First-principles data

Formula & Symmetry & System & Functional & Remark & Result \\
\hline
cubic vanadium(II) selenide (VSe) & Fm-3m & initial structure: R-3m & GGA-PBEsol & not the ground state & calculated electronic band gap 0.00 eV \\
tetragonal ordered CdTe₀.₅S₀.₅ & P4/mmm & - & DFT-LDA & - & average Fermi velocity 5.022 10⁵ m/s \\
germanium monophosphide (GeP) & - & two-dimensional crystal, biaxial in-plane strain ε = -2.4% & GGA-PBEsol & - & ionisation energy 5.47 eV \\
Al3SbP2 & Cc & - & revTPSS & doubtful & electron effective mass 0.32 m_0 \\
orthorhombic BaPbHf₂O₆ & Pmm2 & - & MACE-MPA-0 (machine-learned potential) & - & lowest zone-center optical phonon frequency (negative if imaginary) 28.76 1/cm \\
W2Ti2SeTe7 & P3m1 & - & vdW-DF2 & - & D(E) averaged from about 0.4 eV below to about 0.4 eV above EF 0.400 states/eV per atom \\
trigonal ordered Mg₀.₅Zn₀.₅O & P3m1 & - & revPBE & doubtful: it includes the strain energy of another functional's geometry & E − E(Cmmm, form 1) -17.99 meV atom⁻¹ \\
trigonal WMoSTe₃ & P3m1 & [1-100] axis strained uniaxially by +2% & vdW-DF & - & calculated Eg (direct) 0.527 eV \\
orthorhombic In₃AsSb₂ & Imm2 & [100] axis strained uniaxially by -0.75% & GGA-PBE & - & longest center-to-vertex distance in the In coordination polyhedron 2.872 angstrom; average transverse strain 0.198 % \\
rhombohedral Hf₂Zr₂C₃N & R3m & [0001] axis strained uniaxially by +1% & SCAN & - & D(E) averaged from about 0.2 eV below to about 0.2 eV above EF 0.153 states/eV per atom \\
monoclinic GeSi₂N₄ & Pm & +1% isotropic strain within the (001) plane & GGA-PBE & - & electron effective mass 0.39 m_0 \\
tetragonal selane (H₂Se) & P4₂nm & - & rev-vdW-DF2 & - & calculated electronic band gap 3.32 eV \\